Calculated properties

When the As$_{\mathrm{Sn}}$ defect in AuAgSn$_{4}$ in C2/m, No. 12 (1 in 16) is calculated with r2SCAN, the substitution energy is 0.21 eV.
We ran TM on the P$_{\mathrm{C}}$ defect (next to 1 Cr and 5 Ti) in CrTi$_{3}$C$_{2}$N$_{2}$ in P4mm, No. 99 (1 in 8) (remark: doubtful: it includes the strain energy of another functional's geometry) and found that its substitution energy is 1.83 eV.
When the Al$_{\mathrm{Ge}}$ defect in Sc$_{2}$GeSe$_{4}$ in I4$_{1}$/amd, No. 141 (1 in 4) is calculated with r2SCAN+rVV10, the substitution energy is -1.35 eV.
When vanadium replacing Mn (next to 4 Fe, 4 Mn and 4 Ni) in Mn$_{3}$Fe$_{3}$PtNi in P4mm, No. 99 (1 in 12) is calculated with PBEsol (remark: doubtful), the substitution energy is -0.37 eV.
When Ge substituting for Ti in cubic TiS2 in Fd-3m (1 in 16) is calculated with PBEsol, the substitution energy is 3.71 eV.
When I substituting for Te (site 3 of 5) in Pb4Sn2STe5 in P3m1 (1 in 20) is calculated with r2SCAN (remark: doubtful), the substitution energy is 0.14 eV.
When the As$_{\mathrm{N}}$ defect (site 2 of 5) in ordered Hf$_{0.6}$Zr$_{0.2}$Ti$_{0.2}$N in R3m, No. 160 (1 in 20) is calculated with vdW-DF3-opt2 (remark: doubtful: it includes the strain energy of another functional's geometry), the substitution energy is 5.68 eV.
We ran HSE06 on the N$_{\mathrm{O}}$ defect (site 3 of 3) in Na$_{3}$InP$_{2}$O$_{8}$ in C2/m, No. 12 (1 in 24) and found that its substitution energy is 5.10 eV.
When the Bi$_{\mathrm{Te}}$ defect (site 4 of 4) in Pb$_{7}$SSe$_{2}$Te$_{4}$ in P1, No. 1 (1 in 8) is calculated with SG4 (remark: doubtful: it includes the strain energy of another functional's geometry), the substitution energy is 1.45 eV.
When Nb substituting for Al in PdAl in P213 (1 in 16) is calculated with r2SCAN-L (remark: doubtful: it includes the strain energy of another functional's geometry), the substitution energy is 1.69 eV.
When the Sn$_{\mathrm{Sb}}$ defect (site 4 of 4) in Sb$_{4}$Te$_{3}$ in C2/m, No. 12 (1 in 24) is calculated with HSE06+D3(BJ), the substitution energy is -0.48 eV.
When the Ca$_{\mathrm{Y}}$ defect (14-fold site) in Mg$_{3}$Y$_{4}$Ir in P4/mmm, No. 123 (1 in 16) is calculated with PBEsol, the substitution energy is 0.23 eV.